DFT results

ωB97M(2)//PBE0-D3(BJ) predicts that the gas-phase reaction TeBr2 + H2O → TeBr(OH) + HBr (remark: not checked against measurements; the barrier from the reactants' complex may be much higher) has an activation enthalpy at 298 K (one step, from separated reactants) of 70.3 kJ/mol.

rev-vdW-DF2 predicts that Ni(EtCp)2 adsorbed on Si-terminated NiSi2(111) has a shortest bond from adsorbate C to surface Si of 1.99 Å, a longest C-C bond length within the adsorbate of 1.53 Å and a longest Ni-C bond length within the adsorbate of 2.16 Å.

DFT-r2SCAN gives an O atom (bonded to 1 In, 1 Ga and 2 Zn; 2.47 Å from the defect) at an O vacancy (charge 0; the missing O was bonded to 1 In, 1 Ga and 1 Zn; nearest metals Ga at 1.5 Å, In at 1.7 Å, Zn at 2.0 Å, Ga at 3.1 Å and Zn at 3.5 Å) in In-Ga-Zn oxide (amorphous, 2:1:1 metal atomic ratio) (remark: not checked against measurements; a learned potential made the glass; with the core hole its sign may differ) an initial-state O 1s binding-energy shift (relative to its element's mean in the defect-free film) of 0.26 eV and an initial-state O 1s binding-energy shift (relative to the same atom without the defect) of 0.09 eV.

r2SCAN+rVV10 predicts that the reaction SiH2* → Si* + H2(g) (elimination from an adsorbed fragment; the group's H leaves with one of its own H atoms) bridging the two atoms of one dimer (Ge and Ge) on otherwise H-covered Ge(001) with a (2×1) reconstruction (cell cross-section 2.56 nm² parallel to the surface) (remark: the saddle covers only part of the step) has a H-H distance at the transition state (a bond that the reaction forms) of 0.90 Å, a Si-H distance at the transition state (a bond that the reaction breaks, shorter of two) of 1.70 Å, a Si-H distance at the transition state (a bond that the reaction breaks, longer of two) of 1.75 Å and a lower bound on the transition state's imaginary frequency of 110 cm-1.

PBE0-D3(BJ)//ωB97X-D3(BJ) gives the gas-phase dissociative electron attachment e⁻ + MeCN → CN⁻ + CH3 (parent molecule: acetonitrile) (remark: not checked against measurements) a thermochemical threshold energy at 0 K of 1.52 eV.

r2SCAN-D4//ωB97X-D3(BJ) gives gaseous SeF (name: selenium monofluoride) (remark: not checked against measurements) a vertical ionization energy of 9.81 eV, an adiabatic ionization energy of 9.74 eV, a vertical electron affinity of 2.03 eV and an anion vertical detachment energy of 2.27 eV.

LAK on r2SCAN geometries gives an In atom (neighbours O at 2.11, 2.16, 2.18 and 2.28 Å; nearest metal In at 3.16 Å; 3.2 Å from the defect) with the most spin in its sphere at an O vacancy (charge +1; the missing O was bonded to 2 In and 2 Zn; nearest metals In at 2.0 Å, Zn at 2.2 Å, Zn at 2.6 Å, In at 3.2 Å and In at 3.5 Å) in In-Ga-Zn oxide (amorphous, 4:2:3 metal atomic ratio) (remark: a learned potential made the glass; it may ionize in a larger cell; this form is never the stable one in HSE06) a net s spin on the atom (in its PAW sphere) of 0.130 electrons, a net p spin on the atom (in its PAW sphere) of 0.041 electrons and a net d spin on the atom (in its PAW sphere) of 0.000 electrons.

CCSD(T)//ωB97X-D3(BJ) predicts that the gas-phase dissociation HOI → OH + I (remark: not checked against measurements) has a bond dissociation energy at 0 K of 2.01 eV.

DFT-r2SCAN gives Ge_Si at the (0001) stacking fault in TaSi2 (P6222, hexagonal) (rigid-body shift (1/6)[2-1-10]) (remark: not checked against measurements) a segregation energy (on the site nearest the fault plane, negative if bound) of -0.044 eV, a segregation energy (on the lowest site near the fault, negative if bound) of -0.071 eV and a change in the fault energy per 1% of sites (estimated for a dilute random solution) of 0.3 mJ/m².

DFT-r2SCAN gives Ru_Au at the ISF on the (111) plane in Au (Fm-3m, cubic) a Bader charge of Ru (on the site nearest the fault plane) of 0.46 e, a distance from Ru to its nearest atom (on the site nearest the fault plane) of 2.88 Å, a Bader charge of Ru (far from the fault) of 0.46 e, a distance from Ru to its nearest atom (far from the fault) of 2.88 Å and a relaxation volume (far from the fault) of -2.6 Å³.

optB88-vdW//rev-vdW-DF2 predicts that the reaction CH3CHC(O)CHCHC* + O* → CH2CHC(O)CHCHC* + OH* on Rh(211) (remark: the same calculation in rev-vdW-DF2 missed its lab check) has an activation barrier from the separately adsorbed reactants of 1.26 eV.

transition-state theory on r2SCAN on r2SCAN+rVV10 geometries gives one Xe atom in Si4O5N2 glass (remark: not checked against measurements; a learned potential made the glass; uncertain by an order of magnitude or more; a real film may be far more permeable) a log10 of the permeability in mol/(m s Pa) (dilute gas, 25 °C, median over 5 cells) of -99.8, a log10 of the permeability in mol/(m s Pa) (dilute gas, 200 °C, median over 5 cells) of -68.2, a log10 of the permeability in mol/(m s Pa) (dilute gas, 400 °C, median over 5 cells) of -52.2 and a log10 of the permeability in mol/(m s Pa) (dilute gas, 900 °C, median over 5 cells) of -36.0.

transition-state theory on HSE06-D3(BJ)//r2SCAN+rVV10 gives WCl5 adsorbed on a full inhibitor layer of acetylacetone (enol) (bound by Hacac + NH2* → C5H7O2* + NH3; 3.4 per nm²) on a-Si3N4 slab terminated by NH2 (4.3 nm⁻²) and NH (4.3 nm⁻²) (A = 1.16 nm², P = 10 Pa) (remark: not checked against measurements; one patch of a glass that a learned potential made; the slab has a lower form; with estimated vibrations) a log10 of the equilibrium fractional coverage by the intact molecule, ignoring reactions (400 °C) of -2.5.

DFT-r2SCAN predicts that an In atom (bonded to 6 O; 3.94 Å from the defect) at an O vacancy holding one H (charge -1; as H on metal; the missing O was bonded to 1 Ga and 2 Zn; nearest metals Zn at 2.0 Å, Zn at 2.0 Å, Ga at 2.1 Å, In at 2.6 Å and Ga at 3.3 Å) in In-Ga-Zn oxide (amorphous, 5:1:3 metal atomic ratio) (remark: such values missed their lab check, which had only other elements; a learned potential made the glass; metals trap two of the electrons, and in HSE06 such forms are almost never as stable as charge +1) has a quadrupole coupling C_Q of ¹¹⁵In of 144 MHz and a field-gradient asymmetry η of 0.74.

DFT-HSE06 predicts that Au on Si's site in α-quartz SiO2 (P3221) (net spin 1 μB at charge 0 and 0 μB at charge -1) has a transition level above valence band (0/-1) of 2.22 eV and a transition level below conduction band (0/-1) of 5.61 eV.

TASK gives L12 Al3Lu (Pm-3m, cubic) (remark: not checked against measurements) a product ρλ of resistivity and mean free path (constant mean free path) of 13.8 ×10⁻¹⁶ Ω m².

PBE0-D3(BJ)/SMD//B3LYP-D4 with no outer waters predicts that the formation of trigonal bipyramidal [Zr(NH3)(OH)4] (singlet) from distorted octahedral [Zr(NH3)(OH)4(H2O)] (singlet) in water (liquid water as the balancing species) (remark: not checked against measurements) has a standard Gibbs energy change at 25 °C of 1.0 kJ/mol.

optB88-vdW//rev-vdW-DF2 gives the reaction SiHI2* → SiHI* + I* on Si-terminated C54-TiSi2(111) (remark: the same calculation in rev-vdW-DF2 missed its lab check) an activation barrier from the adsorbed reactant of 0.07 eV.

DFT-HSE06 gives the Sn(S) defect in 3R-MoS2 (R3m, rhombohedral) (at the 3a Wyckoff position with 3 Mo nearest neighbours, average distance 2.40 Å) a highest stable charge of 0.00 e and a lowest stable charge of -2 e.

ωB97X-D3(BJ) predicts that the bimolecular gas-phase exchange TaF5 + BCl3 → TaClF4 + BCl2F has a reaction entropy at 298 K and 1 bar of 16.7 J/(mol K) and a zero-point contribution to the reaction enthalpy of 1.7 kJ/mol.

transition-state theory on rev-vdW-DF2//r2SCAN+rVV10 predicts that the reaction O-H* + HfCl4 → O-HfCl3* + HCl at a full inhibitor layer of iodoethane (bound by EtI → C2H5* + I*; 1.7 per nm²) on amorphous HfO2 with 6.7 OH per nm² (1.19 nm² cell, gas at 10 Pa) (remark: not checked against measurements; one patch of a glass that a learned potential made; with estimated vibrations) has a Arrhenius activation energy of the reaction from the adsorbed state (250 °C) of 0.99 eV, a log10 of the rate constant of the reaction from the adsorbed state in s⁻¹ (250 °C) of 3.5, a log10 of the reverse rate constant in s⁻¹ (250 °C) of 9.6 and a log10 of the reaction probability per collision (250 °C) of -1.5.

rev-vdW-DF2//PBE0-D3(BJ) gives the gas-phase reaction AlH2(iPr-amd) → AlH2(CH3CH(CH3)NC(CH3)NCHCH3) + CH3 (iPr-amd: N,N'-diisopropylacetamidinate) (remark: not checked against measurements; a structure keeps a stray imaginary mode) a reaction enthalpy at 298 K of 301.7 kJ/mol.

DD-RSH-CAM gives the P(i) defect in ferroelectric LiNbO3 (R3c, rhombohedral) (remark: a lower state may be missing; this method missed its lab check on levels) an emission width at 300 K (hole capture at charge +2) of 0.67 eV.

rev-vdW-DF2 predicts that substitutional Bi on the Ga site in freestanding GaSe monolayer (remark: a lower bound, as the guest's own compounds aren't counted; not checked against measurements) has a formation energy when neutral (Ga-rich, with Bi from solid Bi) of 1.92 eV and a formation energy when neutral (Se-rich, with Bi from solid Bi) of 0.86 eV.